{"compound": "Mg4Ru", "space_group": "I4/m", "method": "DFT-r2SCAN", "colour CIELAB (L*)": 75, "colour CIELAB (a*)": 2, "colour CIELAB (b*)": -12, "colour CIELAB (C*)": 12}
{"compound": "Pt₃Ga₂Sn", "space_group": "P2₁/m, no. 11", "system": "tin-119 Mössbauer spectra", "method": "DFT-r2SCAN", "isomer shift against CaSnO3 or SnO2 (Sn) [mm/s]": 1.73, "quadrupole splitting (Sn) [mm/s]": -0.43, "field gradient Vzz (Sn) [×10²¹ V/m²]": 5.18, "field gradient's asymmetry (Sn)": 0.23}